Computed values

formula, symmetry, theory, result
NaAgCu₂O₄, "C2/m, No. 12", DFT-HSE06, theoretical band gap 1.01 eV
Hf₆NiPd₂, "I4/mcm, No. 140", DFT-PBE, net moment 0.00 μB/atom